DFT results

With r2SCAN+rVV10, we obtain for TlScSnS3 in Cmcm a hole density of states mass of 2.3 m_e, an effective density of valence states at 300 K of 8.8e+19 per cm³ and a distance to the next valence band of 0.20 eV. Calculations on Ba(OH)2·H2O in Pmc21 with r2SCAN+rVV10 yield a hole density of states mass of 4.1 m_e, an effective density of valence states at 300 K of 2.1e+20 per cm³ and a distance to the next valence band of 0.27 eV. With r2SCAN+U+rVV10, we obtain for Li2Mn(SO4)2·2H2O in P21/c a hole density of states mass of 15 m_e, an effective density of valence states at 300 K of 1.5e+21 per cm³ and a distance to the next valence band of its spin of 0.00 eV. Calculations on PO2 in P21/m with r2SCAN+rVV10 yield a hole density of states mass of 2.1 m_e, an effective density of valence states at 300 K of 7.4e+19 per cm³ and a distance to the next valence band of 0.00 eV.